DFT results

Task: estimate the RPBE result for the bcc Mo(110) / about 4 Å of melt-quenched MoO2 / bcc Mo(110) junction (the lowest in energy of 3 small samples, listed from the bottom up, close-packed rows parallel) (remark: the same calculation in r2SCAN missed its lab check; a learned potential made the glass; the film has reacted with the leads).
Answer: rigid work of separation (at the weakest rigid cut) 1.55 J/m², rigid work of separation (between the lower Mo and the MoO2) 3.95 J/m² and rigid work of separation (between the MoO2 and the upper Mo) 7.00 J/m²

Task: estimate the r2SCAN result for cleavage on the (010) plane of HfO2 in P21/c (baddeleyite structure, axes a < b < c, β = 100°, cut between atomic planes 0.08 Å apart, with O outermost on both sides) (remark: not checked against measurements).
Answer: rigid work of separation (both faces together, unrelaxed) 6.36 J/m², peak traction (in rigid separation) 47.0 GPa, opening at the peak traction 0.55 Å and rigid work of separation per broken bond 1.32 eV

Q: What does r2SCAN+rVV10 on r2SCAN geometries give for mode I cleavage on (211) in calcium fluoride (CaF2) in Fm-3m (CaF2-type, interlayer spacing of 1.11 Å at the cleavage plane, mixed Ca–F termination on both faces) (remark: not checked against measurements)?
A: The rigid work of separation (both faces together, unrelaxed) is 3.06 J/m² and the peak traction (in rigid separation, estimated at r2SCAN's peak opening) is 15.5 GPa.

Q: What does r2SCAN give for the bcc Mo(110) / about 7 Å of melt-quenched MoO2 / fcc Cu(111) junction (the lowest in energy of 3 small samples, listed from the bottom up, matched at 11:14 surface cells, strained by up to 1.7%, each crystal's close-packed rows turned from the last one's by 4°) (remark: this method missed its lab check; a learned potential made the glass; the film has reacted with the leads)?
A: The rigid work of separation (at the weakest rigid cut) is 1.54 J/m², the relaxed work of separation (at the weakest rigid cut) is 1.20 J/m², the rigid work of separation (between the lower Mo and the MoO2) is 9.37 J/m² and the rigid work of separation (between the MoO2 and the upper Cu) is 1.54 J/m².

Q: What does r2SCAN give for the CsCl-type RuAl(110) / about 10 Å of melt-quenched TiN / CsCl-type RuAl(110) junction (lowest-energy structure of 3 small-cell samples, stack written from bottom to top, close-packed directions parallel) (remark: this method missed its lab check; a learned potential made the glass)?
A: The rigid work of separation (at the weakest rigid cut) is 4.20 J/m², the relaxed work of separation (at the weakest rigid cut) is 2.68 J/m², the rigid work of separation (between the lower RuAl and the TiN) is 4.24 J/m² and the rigid work of separation (between the TiN and the upper RuAl) is 4.20 J/m².

Q: What does r2SCAN give for the Al-terminated θ-CuAl2(110) / about 10 Å of melt-quenched TiN / Al-terminated θ-CuAl2(110) junction (mean across 3 small structures, listed from the bottom, parallel close-packed rows) (remark: this method missed its lab check; a learned potential made the glass)?
A: The rigid work of separation (at the weakest rigid cut) is 2.34 J/m² and the relaxed work of separation (at the weakest rigid cut) is 1.82 J/m².

Task: estimate the r2SCAN+rVV10 on r2SCAN geometries result for mode I cleavage on (311) in titanium monocarbide (TiC) in Fm-3m (fracture surfaces ending in C and Ti layers respectively, originally 0.65 Å apart) (remark: not checked against measurements; r2SCAN probably overstates the clean faces' magnetism).
Answer: rigid work of separation (both faces together, unrelaxed) 9.42 J/m² and peak traction (in rigid separation, estimated at r2SCAN's peak opening) 53.3 GPa